Computed values

TiCr3Na3O8 in R-3m, no. 166 / r²SCAN+U / formation energy: -2.47 eV per atom
MnCdO3 in R-3, no. 148 / r²SCAN+U / formation energy: -1.68 eV per atom
VCr2AlS6 in R3, no. 146 / DFT-r2SCAN / formation energy: -1.10 eV per atom
RuMgSi4 in I4/mcm, no. 140 / DFT-r2SCAN / formation energy: -0.20 eV per atom
BiBa2Li2P in P-6m2, no. 187 / r²SCAN+rVV10 / formation energy: -1.04 eV per atom
TiMnLu2O6 in P21/c, no. 14 / r²SCAN+U / formation energy: -3.38 eV per atom
GdCu2ScO2Se2 in P4mm / DFT-r2SCAN / formation energy: -2.07 eV per atom
PdMn2Tl3Cl9 in P-3m1, no. 164 / r²SCAN+U+rVV10 / formation energy: -1.25 eV per atom
Na2SrSn4 in C2/c / DFT-r2SCAN / formation energy: -0.41 eV per atom
NbZr2Y3N6 in C2/m, no. 12 / DFT-r2SCAN / formation energy: -1.83 eV per atom
V4PdPt5 in P4/mmm / DFT-r2SCAN / formation energy: -0.57 eV per atom
C13H14FNO6 in P-1, no. 2 / r²SCAN+rVV10 / formation energy: -0.35 eV per atom